[r2SCAN on r2SCAN+rVV10 geometries] bare bixbyite In2O3(111), surface In atom (bonded to 5 O, and to O of the adsorbate; 1.2 Å below the adsorbate-free surface's top heavy atom; one of 2 alike) beside reacted acetic acid (split into C2H3O2 (on In) and H (on O)), coverage 0.56 per nm² (remark: other products may be lower): ground-state q_Bader(In) = 1.95 e, QTAIM charge of In in the presence of the core hole, including the hole's charge = 2.38 e, CLS_max − CLS_min for In 3d5/2 over like atoms (initial state) = 0.15 eV
[r2SCAN+rVV10] one In atom on free-standing monolayer 1H-WSe2 with two neighbouring empty Se columns, where it lands: In Bader charge = 0.48 e, Hirshfeld magnetic moment of In = 0.01 μ_B, net magnetic moment (spin) = 1 μ_B, minimum In–W distance = 3.25 angstrom
[r2SCAN meta-GGA] ZnGaInO₄ in P2/m, Re_{Ga}, Ga and Zn ordered in rows, charge +4, atom: In with 6 O at 2.12 to 2.53 Å, 3.8 Å from the defect: In Bader charge q (ground state) = 1.94 e, Δq_Bader(In) relative to the pristine bulk = 0.00 e
[r2SCAN+rVV10] one indium atom on a suspended hexagonal BN single layer with one boron monovacancy, at the site where it adsorbs: In Bader charge = 1.59 e, Hirshfeld magnetic moment of In = 0.00 μ_B, net magnetic moment (spin) = 0 μ_B, minimum In–N distance = 1.98 angstrom
[r2SCAN on r2SCAN+rVV10 geometries] pristine InP (110) facet, surface In atom (bonded to 3 P, and to O of the adsorbate; 0.5 Å below the adsorbate-free surface's top heavy atom) beside intact adsorbed EtOH, surface coverage 0.68 nm⁻²: ground-state q_Bader(In) = 1.01 e, QTAIM charge of In in the presence of the core hole, including the hole's charge = 1.18 e
[r2SCAN+rVV10] In adatom on free-standing N-doped monovacancy graphene, with the 3 atoms around the C vacancy replaced by N, at the site where it adsorbs: In Bader charge = 0.71 e, Hirshfeld magnetic moment of In = 0.00 μ_B, net magnetic moment (spin) = 0 μ_B, minimum In–N distance = 2.34 angstrom
[rev-vdW-DF2] one In atom on free-standing monolayer 1H-TaS2 with O in place of one S of the upper face, where it lands from below: In Bader charge = 0.69 e, Hirshfeld magnetic moment of In = 0.00 μ_B, net magnetic moment (spin) = 0 μ_B, minimum In–S distance = 2.90 angstrom
[r2SCAN meta-GGA] W in Im3̄m, indium on a tungsten site at a coherent twin boundary (CTB) on (112): Bader charge on In at the site closest to the fault plane = 0.10 e, nearest-neighbor distance of In on the site nearest the fault plane = 2.81 angstrom, Q_Bader(In), far from the fault = 0.10 e, shortest bond length of In in the bulk-like region away from the fault = 2.812 angstrom, relaxation volume far from the fault = 3.4 Å³
[r2SCAN meta-GGA] Ru in P6₃/mmc, In solute atom at an Ru lattice site near the I2 SF on (0001): Bader charge on In at the site closest to the fault plane = 0.55 e, nearest-neighbor distance of In on the site nearest the fault plane = 2.759 angstrom, Q_Bader(In), far from the fault = 0.58 e, shortest bond length of In in the bulk-like region away from the fault = 2.723 angstrom, relaxation volume far from the fault = 5.8 Å³